- In3N2 in C2/m: rVV10 theoretical electronic band gap 0.00 eV
- orthorhombic ScAuOSe in Cmme: DFT (PBEsol) (remark: doubtful: the gap is so narrow that the bands may be crossed or inverted) theoretical electronic band gap 0.02 eV
- tetragonal magnesium germanium diarsenide (MgGeAs₂) in I4̄2d: MGGAC theoretical electronic band gap 2.02 eV
- tetragonal LaFe₂Si₂ in I4/mmm: LAK theoretical electronic band gap 0.00 eV
- TaCuAl in Imma: r2SCAN+D3(BJ) theoretical electronic band gap 0.00 eV
- monoclinic Rb₂KInBr₄ in P2/m: hybrid DFT (HSE06) theoretical electronic band gap 3.88 eV
- orthorhombic In₃AlP₂As₂ in Pmm2: hybrid DFT (HSE06) theoretical electronic band gap 1.27 eV
- orthorhombic AlBiO₄ in Cmmm: r2SCAN+D4 theoretical electronic band gap 0.64 eV
- rhombohedral BaCdSe₂O₆ in R3̄, in the unit cell of BaSrSe₂O₆: hybrid DFT (HSE06) theoretical electronic band gap 4.71 eV
- hexagonal Co₃Si in P6₃/mmc, [0001] axis strained uniaxially by +1.2%: hybrid DFT (HSE06) theoretical electronic band gap 0.00 eV; vs lab value: unstrained Co3Si (phase not stated): band gap 0 eV (metallic, no gap)
- chalcopyrite silver aluminum ditelluride: hybrid DFT (HSE06) theoretical electronic band gap 2.06 eV; vs lab value: band gap 2.27 eV
- rhombohedral InScZnO₄ in R3m: DFT (r2SCAN) theoretical electronic band gap 2.29 eV
- tetragonal ZrVW in P4/nmm, in the unit cell of TiVW: hybrid DFT (HSE06) theoretical electronic band gap 0.00 eV
- Zr2AsPTeSe in Cm: hybrid DFT (HSE06) theoretical electronic band gap 0.00 eV
- hexagonal SiGe in P6̄m2: DFT (LDA) theoretical electronic band gap 0.32 eV; vs lab value: Si0.5Ge0.5 (alloy, amorphous): optical gap 1.43 eV (film, hydrogenated a-Si,Ge:H, about 50 at.% Ge, magnetron sputtered, Tauc plot)
- trigonal NaSrInF₆ in P312, pressure: 7.5 GPa: HSEsol theoretical electronic band gap 7.91 eV